Computed values

orthorhombic Ga₂O₄Pb (space group No. 40) | DFT (r2SCAN) | lattice contribution to the thermal conductivity along a at 300 K (Boltzmann transport, r2SCAN functional): 1.18 W/(m K) | lattice thermal cond. κ_latt ∥ b (T = 300 K, r2SCAN, Boltzmann eq.): 1.32 W/(m K) | κL along c at 300 K (r2SCAN-BTE): 1.16 W/(m K) | κ-weighted median phonon MFP (r2SCAN, BTE, 300 K): 3.6 nm | κL (avg., isotopically pure, 300 K, r2SCAN-BTE): 1.22 W/(m K) | fractional four-phonon contribution to the inverse lifetime of heat-carrying phonons at 300 K from Boltzmann transport theory at the r2SCAN level: 29.7 %
tetragonal BeP₄Si₂Zn (space group No. 82) | DFT (r2SCAN) | lattice contribution to the thermal conductivity along a at 300 K (Boltzmann transport, r2SCAN functional): 40.38 W/(m K) | lattice thermal cond. κ_latt ∥ b (T = 300 K, r2SCAN, Boltzmann eq.): 40.38 W/(m K) | κL along c at 300 K (r2SCAN-BTE): 37.48 W/(m K) | κ-weighted median phonon MFP (r2SCAN, BTE, 300 K): 500.1 nm | κL (avg., isotopically pure, 300 K, r2SCAN-BTE): 42.19 W/(m K) | fractional four-phonon contribution to the inverse lifetime of heat-carrying phonons at 300 K from Boltzmann transport theory at the r2SCAN level: 5.2 %
orthorhombic Cs₂MnTe₂ (space group No. 72) | r2SCAN+rVV10 (remark: without scattering by spins) | lattice contribution to the thermal conductivity along a at 300 K (Boltzmann transport, r2SCAN functional): 0.55 W/(m K) | lattice thermal cond. κ_latt ∥ b (T = 300 K, r2SCAN, Boltzmann eq.): 0.45 W/(m K) | κL along c at 300 K (r2SCAN-BTE): 1.14 W/(m K) | κL (avg., isotopically pure, 300 K, r2SCAN-BTE): 0.71 W/(m K) | LTC in the direction of easiest heat flow at 300 K from the phonon Boltzmann equation at the r2SCAN level: 1.14 W/(m K)
beta-Sr2SiO4 (space group P21/c) | DFT (r2SCAN) | lattice contribution to the thermal conductivity along a at 300 K (Boltzmann transport, r2SCAN functional): 1.61 W/(m K) | lattice thermal cond. κ_latt ∥ b (T = 300 K, r2SCAN, Boltzmann eq.): 2.35 W/(m K) | κL along c at 300 K (r2SCAN-BTE): 1.59 W/(m K) | κ-weighted median phonon MFP (r2SCAN, BTE, 300 K): 15.4 nm | κL (avg., isotopically pure, 300 K, r2SCAN-BTE): 1.84 W/(m K) | fractional four-phonon contribution to the inverse lifetime of heat-carrying phonons at 300 K from Boltzmann transport theory at the r2SCAN level: 12.4 %